When GdCuO$_{3}$ (Pbcm, no. 57) is calculated with r2SCAN meta-GGA, the formation energy per atom is -2.2 eV/atom.
We ran DFT (PBEsol) on L10 MgIn and found that its G is 17 GPa and its modulus of elasticity is 44 GPa.